First-principles data

Al3 B8 W1 in R-3m by r2SCAN -> reflectance at 58.4 nm by TDDFT 35.5 %, reflectance at 30.4 nm by TDDFT 0.56 %, depth of absorption at 58.4 nm by TDDFT 11.4 nm, depth of absorption at 30.4 nm by TDDFT 49.4 nm
B2 Pt3 in R-3c by LDA -> reflectance at 58.4 nm by TDDFT 18.3 %, reflectance at 30.4 nm by TDDFT 2.49 %, depth of absorption at 58.4 nm by TDDFT 5.5 nm, depth of absorption at 30.4 nm by TDDFT 10.7 nm
Cl6 Li2 Sn1 in P-31m by LDA -> reflectance at 58.4 nm by TDDFT 9.4 %, reflectance at 30.4 nm by TDDFT 0.26 %, depth of absorption at 58.4 nm by TDDFT 11.7 nm, depth of absorption at 30.4 nm by TDDFT 152.0 nm, depth of absorption at 30.4 nm over that at 58.4 nm 13.0
Br3 K1 in Pnma by r2SCAN -> reflectance at 58.4 nm by TDDFT 4.9 %, reflectance at 30.4 nm by TDDFT 0.49 %, depth of absorption at 58.4 nm by TDDFT 12.9 nm, depth of absorption at 30.4 nm by TDDFT 83.6 nm, depth of absorption at 30.4 nm over that at 58.4 nm 6.5
Be1 Os2 in I4/mmm by LDA -> reflectance at 58.4 nm by TDDFT 33.9 %, reflectance at 30.4 nm by TDDFT 1.26 %, depth of absorption at 58.4 nm by TDDFT 4.8 nm, depth of absorption at 30.4 nm by TDDFT 22.5 nm
Cl3 Li1 in Pnma by r2SCAN -> reflectance at 58.4 nm by TDDFT 8.2 %, reflectance at 30.4 nm by TDDFT 0.23 %, depth of absorption at 58.4 nm by TDDFT 11.7 nm, depth of absorption at 30.4 nm by TDDFT 402.9 nm, depth of absorption at 30.4 nm over that at 58.4 nm 34.5
Ba1 Pt5 Si1 in P4/mmm by LDA -> reflectance at 58.4 nm by TDDFT 15.8 %, reflectance at 30.4 nm by TDDFT 1.91 %, depth of absorption at 58.4 nm by TDDFT 5.9 nm, depth of absorption at 30.4 nm by TDDFT 12.5 nm
Hf2V3Os in R-3m by LDA -> reflectance at 58.4 nm by TDDFT 15.7 %, reflectance at 30.4 nm by TDDFT 1.83 %, depth of absorption at 58.4 nm by TDDFT 11.8 nm, depth of absorption at 30.4 nm by TDDFT 9.2 nm
antifluorite Rb2S in Fm-3m by LDA -> reflectance at 58.4 nm by TDDFT 4.4 %, reflectance at 30.4 nm by TDDFT 0.34 %, depth of absorption at 58.4 nm by TDDFT 13.4 nm, depth of absorption at 30.4 nm by TDDFT 65.8 nm, depth of absorption at 30.4 nm over that at 58.4 nm 4.9
B2 C1 Mo1 Os1 in P6_3mc by LDA -> reflectance at 58.4 nm by TDDFT 39.6 %, reflectance at 30.4 nm by TDDFT 1.7 %, depth of absorption at 58.4 nm by TDDFT 5.5 nm, depth of absorption at 30.4 nm by TDDFT 12.9 nm
MnP-type IrSi by r2SCAN -> reflectance at 58.4 nm by TDDFT 28.0 %, reflectance at 30.4 nm by TDDFT 1.19 %, depth of absorption at 58.4 nm by TDDFT 7.6 nm, depth of absorption at 30.4 nm by TDDFT 18.1 nm
N7 Si5 in P-1 by r2SCAN -> reflectance at 58.4 nm by TDDFT 30.9 %, reflectance at 30.4 nm by TDDFT 0.98 %, depth of absorption at 58.4 nm by TDDFT 6.2 nm, depth of absorption at 30.4 nm by TDDFT 28.4 nm